DFT results

Calculations on the reaction SiI* → I* + Si* on Si-terminated TaSi2(10-12) with r2SCAN+rVV10//rev-vdW-DF2 (remark: not checked against measurements; the surface itself rearranges) yield a reaction energy (each species adsorbed separately) of -0.29 eV.

With r2SCAN+rVV10, we obtain for a C atom (bonded to 2 H, C and S) of intact adsorbed BuSH on bare (001) surface of C54-TiSi$_2$ (0.64 nm⁻² coverage) (remark: the thin slab distorts; the surface is metastable, as it has a lower form) a bond length C-H of 1.09 Å, a bond length C-C of 1.52 Å, a bond length C-S of 1.84 Å and a height above the adsorbate-free surface's top heavy atom of 3.4 Å.